Calculated properties

Compound, System, Theory, Remark, Result
"Ge-substituted Pca2₁ Hf0.25Zr0.75O2, 3.12% of cation sites", "0 GPa, one Zr24Hf7GeO64 quasirandom supercell, lowest of the unconstrained ferroelectric switching paths found, 32 formula units", HSE06 on r2SCAN+rVV10 geometries, not checked against measurements, energy barrier for polarization reversal 21.8 meV per formula unit
wurtzite Al0.75Sc0.25N with Si on 6.25% of the cation sites and compensating vacancies on 2.08% of the cation sites, "(0001) film at -1% biaxial strain, one quasi-random Al32Sc12Si3N48 cell, uniform polarization reversal through the layered hexagonal structure", HSE06 on r2SCAN+rVV10 geometries, not checked against measurements, energy barrier for polarization reversal 348.6 meV per formula unit
polar orthorhombic (Pca21) HfO2 with Y on 6.25% of the cation sites and compensating vacancies on 1.56% of the O sites, "(001) film at +2% biaxial strain, one quasi-random Hf30Y2O63 cell, uniform polarization reversal through the tetragonal structure", LDA, "not checked against measurements; the tetragonal structure is no minimum here, so the path may pass by others", "energy barrier for polarization reversal 60.9 meV per formula unit; energy offset of the reversed-polarization state from the starting state, without dopant migration 14.5 meV per formula unit; spontaneous polarization Ps (half the switched charge along c) 46.4 μC/cm²"
wurtzite ZnO with Ga on 8.33% of the cation sites and compensating vacancies on 4.17% of the cation sites, "stress-free, one quasi-random Zn42Ga4O48 cell, uniform polarization reversal through the layered hexagonal structure", LDA, not checked against measurements, "energy barrier for polarization reversal 93.5 meV per formula unit; energy offset of the reversed-polarization state from the starting state, without dopant migration 1.2 meV per formula unit"
polar orthorhombic (Pca21) Hf0.5Zr0.5O2 with Lu on 6.25% of the cation sites and compensating vacancies on 1.56% of the O sites, "(001) film, 0% biaxial strain, Hf15Zr15Lu2O63 SQS cell, homogeneous polarization switching with polar and spacer layers interchanged", r2SCAN+rVV10, not checked against measurements, "energy barrier for polarization reversal 51.7 meV per formula unit; energy offset of the reversed-polarization state from the starting state, without dopant migration 14.4 meV per formula unit; spontaneous polarization Ps (half the switched charge along c) 49.3 μC/cm²"
"Al/F co-substituted polar orthorhombic Hf0.5Zr0.5O2, Al at 6.25% of the cation sublattice and F at 3.12% of the anion sublattice", "0 GPa, one Hf15Zr15Al2O62F2 quasirandom supercell, lowest of the unconstrained ferroelectric switching paths found, 32 formula units", LDA, not checked against measurements, energy barrier for polarization reversal 43.2 meV per formula unit
wurtzite AlN with Zr on 6.25% of the cation sites and compensating vacancies on 2.08% of the cation sites, "(0001) film at -2% biaxial strain, one quasi-random Al44Zr3N48 cell, lowest unconstrained path found for polarization reversal in 48 formula units", r2SCAN+rVV10, not checked against measurements, energy barrier for polarization reversal 78.8 meV per formula unit
Hf0.5Zr0.5O2 in the polar orthorhombic Pca2_1 structure with La replacing 6.25% of the cations and O vacancies on 1.56% (compensating) and 1.56% (uncompensated) of the O sites, "cell relaxed to zero stress, single Hf15Zr15La2O62 SQS, all units switched together via the tetragonal structure", r2SCAN+rVV10, not checked against measurements; an electronic state is unsure, "energy barrier for polarization reversal 66.2 meV per formula unit; energy offset of the reversed-polarization state from the starting state, without dopant migration 51.2 meV per formula unit"